According to r2SCAN shifted to the HSE06 gap, BaCd(CO3)2 (R-3) has a refractive index at long wavelengths of 1.67, an electronic permittivity of 2.78, a refractive index at 589 nm of 1.69, a birefringence at long wavelengths of 0.155, a birefringence at 589 nm of 0.164 and a Abbe number of 57.

At the r2SCAN shifted to the HSE06 gap level, NdNpO4 (R-3m) shows a refractive index at long wavelengths of 2.26, an electronic permittivity of 5.12, a refractive index at 589 nm of 2.39, a birefringence at long wavelengths of 0.047, a birefringence at 589 nm of 0.088 and an onset of direct absorption at 1 per μm of 2.62 eV.

At the r2SCAN+U+rVV10 shifted to the HSE06 gap level, FeRe2O8 (C2/m) shows a refractive index at long wavelengths of 2.13, an electronic permittivity of 4.54, a refractive index at 589 nm of 2.28, a birefringence at long wavelengths of 0.097, a birefringence at 589 nm of 0.252 and an onset of direct absorption at 1 per μm of 2.48 eV.

In experiments on NaAlO2 (Pna21), the refractive index is 1.566 (at 589 nm). At the r2SCAN shifted to the HSE06 gap level, NaAlO2 (Pna21) shows a refractive index at long wavelengths of 1.55, an electronic permittivity of 2.41, a refractive index at 589 nm of 1.56, a birefringence at long wavelengths of 0.008, a birefringence at 589 nm of 0.009 and a Abbe number of 58.

At the r2SCAN+rVV10 shifted to the HSE06 gap level, orthorhombic TlYMnSe₃ (Cmcm) shows a refractive index at long wavelengths of 2.64, an electronic permittivity of 6.95, a refractive index at 589 nm of 2.89, a birefringence at long wavelengths of 0.099, a birefringence at 589 nm of 0.152 and an onset of direct absorption at 1 per μm of 2.68 eV.

At the r2SCAN+rVV10 shifted to the HSE06 gap level, tetragonal CsAgBrCl (P4/nmm) shows a refractive index at long wavelengths of 1.80, an electronic permittivity of 3.24, a refractive index at 589 nm of 1.84, a birefringence at long wavelengths of 0.022, a birefringence at 589 nm of 0.029 and a Abbe number of 28.

At the r2SCAN+rVV10 shifted to the HSE06 gap level, monoclinic NdYI₆ (C2) shows a refractive index at long wavelengths of 2.08, an electronic permittivity of 4.32, a refractive index at 589 nm of 2.18, a birefringence at long wavelengths of 0.033, a birefringence at 589 nm of 0.044 and a Abbe number of 15.

According to r2SCAN shifted to the HSE06 gap, tetragonal LiCa₂AuN₂ (P4₂/mnm) has a refractive index at long wavelengths of 2.62, an electronic permittivity of 6.84, a refractive index at 589 nm of 3.31, a birefringence at long wavelengths of 0.151, a birefringence at 589 nm of 0.677 and an onset of direct absorption at 1 per μm of 1.93 eV.

At the r2SCAN shifted to the HSE06 gap level, orthorhombic RbAgCO₃ (Ibca) shows a refractive index at long wavelengths of 1.78, an electronic permittivity of 3.17, a refractive index at 589 nm of 1.82, a birefringence at long wavelengths of 0.071, a birefringence at 589 nm of 0.072 and a Abbe number of 27.

At the r2SCAN+rVV10 shifted to the HSE06 gap level, trigonal SrCaPCl (P3m1) shows a refractive index at long wavelengths of 2.13, an electronic permittivity of 4.55, a refractive index at 589 nm of 2.32, a birefringence at long wavelengths of 0.050, a birefringence at 589 nm of 0.116 and a Abbe number of 6.2.

At the r2SCAN+rVV10 shifted to the HSE06 gap level, monoclinic ZrSnBr₆ (C2/m) shows a refractive index at long wavelengths of 2.27, an electronic permittivity of 5.15, a refractive index at 589 nm of 2.51, a birefringence at long wavelengths of 0.302, a birefringence at 589 nm of 0.589 and an onset of direct absorption at 1 per μm of 2.58 eV.

According to r2SCAN shifted to the HSE06 gap, monoclinic Sr₂AgNpO₆ (C2/m) has a refractive index at long wavelengths of 2.26, an electronic permittivity of 5.11, a refractive index at 589 nm of 2.47, a birefringence at long wavelengths of 0.295, a birefringence at 589 nm of 0.500 and an onset of direct absorption at 1 per μm of 2.52 eV.

According to r2SCAN shifted to the HSE06 gap, CdBeSe2 (Cm) has a refractive index at long wavelengths of 2.45, an electronic permittivity of 5.98, a refractive index at 589 nm of 2.60, a birefringence at long wavelengths of 0.091, a birefringence at 589 nm of 0.099 and an onset of direct absorption at 1 per μm of 2.63 eV.

At the r2SCAN shifted to the HSE06 gap level, monoclinic KBe₂H₅ (C2) shows a refractive index at long wavelengths of 1.63, an electronic permittivity of 2.67, a refractive index at 589 nm of 1.66, a birefringence at long wavelengths of 0.031, a birefringence at 589 nm of 0.033 and a Abbe number of 37.

According to r2SCAN shifted to the HSE06 gap, monoclinic ScWN₃ (P2₁/m) has a refractive index at long wavelengths of 2.67, an electronic permittivity of 7.10, a refractive index at 589 nm of 2.87, a birefringence at long wavelengths of 0.220, a birefringence at 589 nm of 0.296 and a Abbe number of 9.1.

At the r2SCAN+U shifted to the HSE06 gap level, Na3Cr3MoO8 (C2/m) shows a refractive index at long wavelengths of 2.09, an electronic permittivity of 4.36, a refractive index at 589 nm of 2.19, a birefringence at long wavelengths of 0.252, a birefringence at 589 nm of 0.318 and an onset of direct absorption at 1 per μm of 2.48 eV.